First-principles data

Task: estimate the B2GP-PLYP-D3(BJ)//ωB97X-D3(BJ) result for gaseous AsO⁻ (triplet, anion of: arsenic monoxide) (remark: the singlet is spin-contaminated, so the true gap is probably about twice this).
Answer: singlet–triplet electronic energy gap (ES − ET) 0.24 eV

Q: What does ωB97M-V//ωB97X-D3(BJ) give for gaseous OsH⁻ (triplet, anion of: osmium monohydride) (remark: the singlet is spin-contaminated, so the true gap is probably about twice this; a ground state's spin is unsure)?
A: The singlet–triplet electronic energy gap (ES − ET) is 0.44 eV.

Q: What does ωB97M-V//ωB97X-D3(BJ) give for gaseous TaCl(OH)⁻ (triplet, anion of: chloro(hydroxo)tantalum) (remark: the singlet is spin-contaminated, so the true gap is probably about twice this; a ground state's spin is unsure)?
A: The singlet–triplet electronic energy gap (ES − ET) is 0.32 eV.

Task: estimate the ωB97M-V//ωB97X-D3(BJ) result for gaseous CoI(CO)3 (name: tricarbonyliodocobalt) (remark: a ground state's spin is unsure).
Answer: singlet–triplet electronic energy gap (ES − ET) 0.51 eV

Task: estimate the B2GP-PLYP-D3(BJ)//ωB97X-D3(BJ) result for gaseous Ru(acac)(cod)⁺ (triplet, cation of: (acetylacetonato)(1,5-cyclooctadiene)ruthenium).
Answer: singlet–triplet electronic energy gap (ES − ET) 0.29 eV

Q: What does B2GP-PLYP-D3(BJ)//ωB97X-D3(BJ) give for gaseous Ni(MeCp)(OH) (name: hydroxo(methylcyclopentadienyl)nickel) (remark: the singlet is spin-contaminated, so the true gap is probably about twice this)?
A: The singlet–triplet electronic energy gap (ES − ET) is 0.53 eV.

Task: estimate the r²SCAN-D4//ωB97X-D3(BJ) result for gaseous RhMeF⁻ (triplet, anion of: fluoro(methyl)rhodium) (remark: the singlet is spin-contaminated, so the true gap is probably about twice this).
Answer: singlet–triplet electronic energy gap (ES − ET) 0.49 eV

Task: estimate the ωB97M-V//ωB97X-D3(BJ) result for gaseous WO(OMe)⁻ (triplet, anion of: methoxooxotungsten) (remark: the singlet is spin-contaminated, so the true gap is probably about twice this; a ground state's spin is unsure).
Answer: singlet–triplet electronic energy gap (ES − ET) 0.36 eV

Q: What does B2GP-PLYP-D3(BJ)//ωB97X-D3(BJ) give for gaseous TiCpH2⁻ (triplet, anion of: (cyclopentadienyl)dihydridotitanium) (remark: the singlet is spin-contaminated, so the true gap is probably about twice this)?
A: The singlet–triplet electronic energy gap (ES − ET) is 0.29 eV.

Q: What does PBE0-D3(BJ)//ωB97X-D3(BJ) give for gaseous OsS2 (name: osmium disulfide) (remark: the singlet is spin-contaminated, so the true gap is probably about twice this)?
A: The singlet–triplet electronic energy gap (ES − ET) is 0.24 eV.

Task: estimate the B2GP-PLYP-D3(BJ)//ωB97X-D3(BJ) result for gaseous MoClBr2⁺ (triplet, cation of: dibromochloromolybdenum) (remark: the singlet is spin-contaminated, so the true gap is probably about twice this).
Answer: singlet–triplet electronic energy gap (ES − ET) 0.25 eV

Q: What does B2GP-PLYP-D3(BJ)//ωB97X-D3(BJ) give for gaseous As(NH2) (name: amidoarsenic) (remark: the singlet is spin-contaminated, so the true gap may differ much; a ground state's spin is unsure)?
A: The singlet–triplet electronic energy gap (ES − ET) is 0.13 eV.

Q: What does ωB97M-V//ωB97X-D3(BJ) give for gaseous NiH⁻ (triplet, anion of: nickel monohydride) (remark: the singlet is spin-contaminated, so the true gap is probably about twice this; a ground state's spin is unsure)?
A: The singlet–triplet electronic energy gap (ES − ET) is 0.18 eV.

Task: estimate the B2GP-PLYP-D3(BJ)//ωB97X-D3(BJ) result for gaseous CuF(NH2)⁺ (triplet, cation of: amidofluorocopper) (remark: the singlet is spin-contaminated, so the true gap is probably about twice this; a ground state's spin is unsure).
Answer: singlet–triplet electronic energy gap (ES − ET) 0.03 eV

Task: estimate the ωB97M-V//ωB97X-D3(BJ) result for gaseous V(NMe2)2⁺ (triplet, cation of: bis(dimethylamido)vanadium) (remark: the singlet is spin-contaminated, so the true gap is probably about twice this).
Answer: singlet–triplet electronic energy gap (ES − ET) 0.49 eV

Q: What does PBE0-D3(BJ)//ωB97X-D3(BJ) give for gaseous SeMe⁺ (triplet, cation of: methylselenium) (remark: the singlet is spin-contaminated, so the true gap is probably about twice this)?
A: The singlet–triplet electronic energy gap (ES − ET) is 0.40 eV.